crystal  space group  functional  remark  ΔEf [eV/atom]
hexagonal Cu2 Ni7  No. 189  DFT (LDA)  doubtful: it includes the strain energy of another functional's geometry  0.10
tetragonal zircon BiVO4  I41/amd  hybrid DFT (HSE06)  doubtful: it includes the strain energy of another functional's geometry  -2.02
GaAlBAs3  Cm  DFT (r2SCAN)  -  -0.27
V4Ru4Zn3Cu  I4mm  r2SCAN-L  doubtful: it includes the strain energy of another functional's geometry  -0.25